Computed values

Ru2GaGe in Fm-3m by r2SCAN meta-GGA => interband imaginary permittivity ε″ at 0.5 eV 19, interband imaginary permittivity ε″ at 0.75 eV 5.7, interband imaginary permittivity ε″ at 1 eV 2.8, interband imaginary permittivity ε″ at 1.25 eV 1.8, interband imaginary permittivity ε″ at 1.5 eV 2.2, interband imaginary permittivity ε″ at 2 eV 7.8
Ca7Pt4Sn13 in P4/m, 119Sn Mössbauer effect by r2SCAN meta-GGA => average Mössbauer isomer shift (IS) referenced to CaSnO3 or SnO2 2.00 mm/s
Pd3Pt2Cu6 in R-3m by r2SCAN meta-GGA => mean interband ε″ (800–2500 nm) 40
C6H18CaN2O7 in C2/c by HSE06 hybrid DFT => computed E_g^dir 6.50 eV, computed E_gap with SO coupling 6.50 eV
Ba7B4Se13 in C2/c by r2SCAN+rVV10 => computed electronic band gap 2.33 eV
lithium praseodymium tungstate in P-1 by r2SCAN meta-GGA => hole effective mass at 3° from [1−10] 3.4 m0, hole effective mass at 4° from [110] 6.1 m0, m_h* (5° from c*) 15 m0
MgHfZr2C in P4/mmm by r2SCAN meta-GGA => electric field gradient V_zz at C -0.08 ×10²¹ V/m², C quadrupolar asymmetry parameter η_Q 0.00
Ba2CaCuFe2F14 in C2/c by r2SCAN+U => modulus of elasticity in shear 29.5 GPa, modulus of elasticity in tension 75.5 GPa, Poisson's ratio ν 0.28, D_calc 4.58 g/cm^3, inverse volume compressibility 56.9 GPa, universal anisotropy index A^U 0.16
RbNH2SO3 in Pbca by r2SCAN shifted to the HSE06 gap => long-wavelength index of refraction 1.56, optical dielectric constant 2.42, real part of the complex refractive index at 589 nm 1.57, Δn (long-wavelength limit) 0.013, refractive-index anisotropy at 589 nm 0.014, Abbe number 80 [experimental value: RbNH2SO3 (phase not stated): size of the birefringence 0.015 (at 589 nm)]
Li2CdPuCl8 in P2/m by HSE06 hybrid DFT => computed E_g^dir 2.16 eV
FeGa4Al in I4/mcm by r2SCAN meta-GGA => formation enthalpy -0.05 eV/atom
Cu4AuZn8 in I4/mmm by r2SCAN meta-GGA => mean atoms-in-molecules (AIM) charge on Cu -0.22 e, mean atoms-in-molecules (AIM) charge on Au -0.45 e, mean atoms-in-molecules (AIM) charge on Zn 0.17 e